First-principles data

crystal; space group; case; functional; excess volume of the cell with one added Li atom over the pristine cell [Å3]; M_tot(host cell + one Li atom) − M_tot(host cell) [μB]
Zn4CdTe4S; Imm2, no. 44; Li_i; r2SCAN; 19.4; 0.00
Zn5Te4Se; P3m1, no. 156; Li_i; r2SCAN; 18.2; 0.00
Al8Ge; I4/mmm; interstitial Li; r2SCAN; 34.9; 0.00
tetragonal gadolinium molybdate; -; Li_i; r2SCAN; -27.6; 0.91
Cr5N6; P6_3/mcm, no. 193; Li_i; r2SCAN; 5.2; 0.03